First-principles data

Within r²SCAN, the (01-18) surface of YMgNiBi2 (R3m) is found to have a r²SCAN adsorption energy E_ads of molecularly adsorbed H2 of -0.52 eV.